Computed values

| Compound | Symmetry | System | Theory | Remark | Result |
|---|---|---|---|---|---|
| isolated Ni atom dissolved in compacted a-SiO$_2$ | - | total cell charge -1, mean over cells of the lowest-energy site | r²SCAN | this method missed its lab check; the glass is a bond-switching model | d$_{NN}$ of Ni 1.87 Å |
| GaAs | F-43m | interstitial Ni at the As core of the Lomer edge dislocation, Burgers vector 1/2⟨110⟩, line along ⟨110⟩, glide plane (001), core structure: 5/7 ring, one defect per 16.0 Å of line | r²SCAN | the crystal between the cell's cores is strongly sheared | nearest-neighbour distance of Ni in the bulk, charge state 0 2.39 Å; Löwdin charge of Ni in the bulk, charge state 0 0.48 e; relaxation volume in the bulk, charge state 0 7.4 Å3 |
| excess Ni atom in non-crystalline La$_2$O$_3$ | - | total cell charge 0, mean over cells of the lowest-energy site | r²SCAN | this method missed its lab check; a learned potential made the glass; charge or spin leaves the guest in some cells | d$_{NN}$ of Ni 1.85 Å |
| BN | F-43m | Ni replacing B at a full screw dislocation, Burgers vector 1/2⟨110⟩, line along ⟨110⟩, lowest-energy core found, one defect per 10.2 Å of dislocation line | r²SCAN | - | Ni nearest-neighbour distance at the dislocation core (q = -1) 1.82 Å; Loewdin partial charge of the nickel atom at the dislocation core, for overall defect charge -1 1.18 e; m$_{Hirshfeld}$(Ni) at the dislocation core, q = -1 1.37 μ_B; distance r from the core center, most stable site, charge state -1 2.4 Å; excess Voronoi volume, in the undecorated dislocation core, of the lowest-energy site for defect charge -1 4.6 % |